| Formula | Symmetry | System | Theory | Result |
|---|---|---|---|---|
| hexagonal AgSrAs(11-20) slab | P63/mmc | 4.4 Å film | r²SCAN | ionization potential 3.9 eV |
| SnSi2Ge3 | P3m1 | - | GGA-PBEsol | volume 24 Å^3/atom |
| Ti2CN | I41/amd | As substituting for N, 1 in 8 | MACE-MPA-0 (machine-learned potential) | ΔE_sub 5.1 eV |
| monoclinic AlInN2 | Cm | silicon on the nitrogen site (next to 3 Al and 1 In), under +1% of biaxial strain in the (10-10) plane (on the ordered crystal's own axes), 1 in 16 | SevenNet-l3i5 (machine-learned potential) | ΔE_sub 3.7 eV |